## NbMoCuAl3 in P63mc
optB88-vdW results
remark: doubtful: it includes the strain energy of another functional's geometry
energy of mixing from Nb2CuAl3 and Mo2CuAl3 in the P63/mmc structure: -16.06 meV/atom